Simulation summary

Cu (space group Fm-3m, #225), (111) cleavage through a layer of substitutional Te on Cu sites, 4.52 Te per nm² or 1 per 4 primitive cells of the plane, neutral cell, cut between atomic planes 2.06 Å apart by RPBE on rescaled r2SCAN geometries (remark: the same calculation in r2SCAN missed its lab check) => change in the relaxed work of separation per Te atom (its segregation energy from the crystal to the new surface, negative if it embrittles) -2.29 eV, relative change in the relaxed work of separation (from the pure crystal's) -70.5 %